First-principles data

Q: What does DD-PBE0 give for KCu2BiCl6 (space group R-3)?
A: The calculated largest energy gap near the Fermi level is 4.511 eV and the calculated energy gap between occupied and unoccupied states is 4.511 eV.

Q: What does GGA-PBEsol give for SnSrSe2 (space group No. 8)?
A: The volume per atom is 28.5 Å^3/atom.

Task: estimate the SevenNet-0 (machine-learned potential) result for Ni2PdPt(11-20) surface (space group No. 166) (d_slab = 8.0 Å).
Answer: surface energy γ 1.86 J/m2

Q: What does r²SCAN give for MgZn3W4N8 (space group C2/m)?
A: The E_f is -0.60 eV per atom.

Q: What does GGA-PBEsol give for the neutral Ca vacancy (V_Ca) in Zn4MgCa2Ge3 (space group No. 115) (30-site supercell, all Δμ = 0 relative to the elemental phases)?
A: The formation energy is 2.74 eV.

Q: What does r²SCAN+D3(BJ) give for the neutral Ga vacancy (V_Ga) (site 1 of 3) in GaS (gallium monosulfide) (space group No. 12) (36 atoms/cell)?
A: The calculated largest energy gap near the Fermi level is 1.262 eV and the calculated energy gap between occupied and unoccupied states is 0.000 eV.
Experimentally, undoped GaS (β) has a band gap of 2.5 eV (indirect).

Task: estimate the r²SCAN+SOC result for Ta on the Zr site (Ta_Zr) (8-fold site) in Pb3Zr5Te (space group No. 193) (substitution level 1/20) (remark: doubtful: it includes the strain energy of another functional's geometry).
Answer: substitution energy E_sub 1.64 eV

Task: estimate the r²SCAN+SOC result for Ta on the Zr site (Ta_Zr) (13-fold site) in FeZr2Sc (space group No. 99) (substitution level 1/16).
Answer: electronic density of states near the Fermi level (within about 0.4 eV) 0.827 states/eV per atom

Task: estimate the r²SCAN+rVV10 result for Na on the Al site (Na_Al) (site 2 of 3) in Al6Fe (space group No. 63) (substitution level 1/24).
Answer: electronic density of states near the Fermi level (within about 0.4 eV) 0.281 states/eV per atom

Task: estimate the HSE06 result for Al on the Cd site (Al_Cd) in Zn3CdTe4 (space group No. 1) (substitution level 1/4).
Answer: calculated largest energy gap near the Fermi level 1.879 eV and calculated energy gap between occupied and unoccupied states 0.000 eV

Q: What does GGA-PBEsol give for La5P4Sb (space group No. 12)?
A: The Debye temperature from elastic constants is 295.6 K.

Q: What does r²SCAN give for GaNi2Si(110) surface (space group No. 123) (d_slab = 5.9 Å)?
A: The work function is 4.87 eV.